We ran LDA on a (101) film of CoIn2 (about 8 Å thick, with Ir for the outermost Co) and found that its magnetic moment is 0.05 μ_B/atom. We ran PBEsol on the (0 0 1) surface plane of ullmannite-type IrBiTe (13.0 Å thick film) and found that its ionization potential (IP) is 4.64 eV. When ZrIr2Zn in Fm-3m is calculated with HSE06, the density of states within about 0.4 eV of the Fermi energy is 0.089 states/eV per atom. When a neutral Cr-site vacancy (V(Cr)) in TaCrAlC in P-6m2 (32 atoms/cell) is calculated with r2SCAN (remark: doubtful), the cell spin magnetic moment is 8.438 μ_B. When a substitutional vanadium impurity at the In site (6-fold site) in Pd2In3 in P-3m1 (1 out of 18) is calculated with r2SCAN, the unit-cell edge length a is 4.560 Å, the lattice constant c is 5.517 Å, the mean dopant-site bond length (CN = 6) is 2.774 Å and the volumetric strain based on volume per atom is -0.503 %. When a (11-20) surface slab of CsReCl6 (approximately 14 Å thick, indexed in the ordered unit cell, with I on the outermost Cl sites) is calculated with PBEsol, the average distance from each atom to its closest neighbor is 2.486 Å, the vertical distance between the top and bottom atoms is 13.91 Å and the distance from a substituted site to the nearest host atom in the film is 2.649 Å. When a substitutional P impurity at the As site (P(As)) (site 1 of 2) in K2Mo3As3 in P-6m2 (1 out of 12) is calculated with r2SCAN+D3(BJ), the density of states within about 0.4 eV of the Fermi energy is 0.483 states/eV per atom. When the (1 1 0) surface plane of MgRuGa in I4mm (13.5 Å thick film) is calculated with PBEsol, the density of states within about 0.2 eV of the Fermi energy is 0.601 states/eV per atom.